DFT results

With r²SCAN, with a whole hole, we obtain for Hf5NiSn3 (P63/mcm) (element: Ni, hole: whole) a Ni K-edge E0 (first inflection, FCH) of 8340.4 eV, an energy of the first absorption maximum at the nickel K edge in the full-core-hole (FCH) approximation of 8341.4 eV, an absorption cross-section at the first Ni K-edge peak with a full core hole of 0.0147 Mb and a position of the most intense feature in the nickel K-edge spectrum calculated with a full 1s hole of 8360.8 eV.